First-principles data

Calculations on GaAgP<sub>2</sub>Se<sub>6</sub> (C2, monoclinic) with r2SCAN+D3(BJ) yield an electron band mass of 0.23 m_0.

With rVV10, we obtain for magnesium scandium selenide (R-3m, rhombohedral) an electron band mass of 1.91 m_0.

With LDA, we obtain for ordered Ga<sub>0.2</sub>Al<sub>0.8</sub>P<sub>0.6</sub>As<sub>0.4</sub> (R3m, rhombohedral) an electron band mass of 0.33 m_0.

Calculations on LiScAuAl (F-43m) with mBEEF yield an electron band mass of 0.73 m_0.

With PBEsol, we obtain for SnMgLi<sub>2</sub>S<sub>4</sub> (P2/m, monoclinic) an electron band mass of 0.45 m_0.

With r2SCAN, we obtain for In<sub>2</sub>CdSiAs<sub>2</sub>P<sub>2</sub> (Fmm2, orthorhombic) an electron band mass of 0.08 m_0.

With PBEsol, we obtain for LiCuSc2Te4 (I-42m) an electron band mass of 1.16 m_0.

Calculations on AuYSTe (R-3m, rhombohedral) with LDA yield an electron band mass of 0.48 m_0.

With PBEsol, we obtain for ordered Mg<sub>0.2</sub>Cd<sub>0.8</sub>Se (I-4m2, tetragonal) an electron band mass of 0.08 m_0.

Calculations on ordered Mg<sub>0.4</sub>Zn<sub>0.6</sub>Se<sub>0.6</sub>Te<sub>0.4</sub> (Cm, monoclinic) with r2SCAN yield an electron band mass of 0.16 m_0.

With r2SCAN, we obtain for AgAuInAlS2Se2 (C2) an electron band mass of 0.22 m_0.

With optB88-vdW, we obtain for CsTl2InCl6 (R3) an electron band mass of 1.66 m_0.

With revTPSS, we obtain for ordered Sn<sub>0.25</sub>Ge<sub>0.75</sub>Se<sub>0.75</sub>Te<sub>0.25</sub> (Pm, monoclinic) an electron band mass of 0.47 m_0.

Calculations on SnLiKS<sub>2</sub> (C2/m, monoclinic) with MS2 yield an electron band mass of 0.35 m_0.

Calculations on BiRb<sub>2</sub>SbO<sub>4</sub> (C2, monoclinic) with r2SCAN+D3(BJ) yield an electron band mass of 0.78 m_0.

Calculations on ZnTeO<sub>4</sub> (P2/c, monoclinic) with PBEsol yield an electron band mass of 0.23 m_0.

Calculations on PbLaAgSeTe2 (Cmcm) with LDA yield an electron band mass of 0.23 m_0.

With AM05, we obtain for Al2Si2SO5 (Cm) (remark: doubtful) an electron band mass of 1.18 m_0.

Calculations on ordered Ca<sub>2</sub>MgSb<sub>0.5</sub>As<sub>0.5</sub>Bi (Cm, monoclinic) with LDA yield an electron band mass of 0.29 m_0.

With PBEsol+SOC, we obtain for LiGdO<sub>2</sub> (R-3m, rhombohedral) an electron band mass of 0.44 m_0.

With LDA, we obtain for CsMgRbF<sub>4</sub> (I4mm, tetragonal) an electron band mass of 0.46 m_0.

Calculations on ordered ScOBr<sub>0.5</sub>I<sub>0.5</sub> (P4mm, tetragonal) with r2SCAN+D3(BJ) yield an electron band mass of 3.25 m_0.

Calculations on Cs6OPo2 (P-3m1) with PBEsol yield an electron band mass of 0.23 m_0.

Calculations on TaAu<sub>3</sub>Se<sub>2</sub>Te<sub>2</sub> (Cmm2, orthorhombic) with LDA yield an electron band mass of 0.22 m_0.

Calculations on InPS<sub>2</sub>Se<sub>2</sub> (P1, triclinic) with PBEsol (remark: doubtful) yield an electron band mass of 1.13 m_0.

With r2SCAN, we obtain for Pb<sub>2</sub>AgYS<sub>4</sub> (P2/m, monoclinic) (remark: doubtful) an electron band mass of 0.38 m_0.

Calculations on CdBaCO<sub>3</sub>F<sub>2</sub> (P6<sub>3</sub>/m, hexagonal) with LDA yield an electron band mass of 0.51 m_0.

Calculations on BeCsSb (P-6m2, hexagonal) with PBEsol (remark: doubtful) yield an electron band mass of 0.37 m_0.

With HSE06, we obtain for ordered In<sub>0.6</sub>Ga<sub>0.4</sub>As<sub>0.4</sub>P<sub>0.6</sub> (R3m, rhombohedral) an electron band mass of 0.08 m_0.

With vdW-DF3-opt2, we obtain for ordered SrCaSi<sub>0.5</sub>Ge<sub>0.5</sub>O<sub>4</sub> (C2, monoclinic) an electron band mass of 0.42 m_0.

Calculations on TaTlLiKSe<sub>4</sub> (I222, orthorhombic) with r2SCAN (remark: doubtful) yield an electron band mass of 0.92 m_0.

With AM05, we obtain for Ga<sub>6</sub>InP<sub>7</sub> (Imm2, orthorhombic) (remark: doubtful) an electron band mass of 0.32 m_0.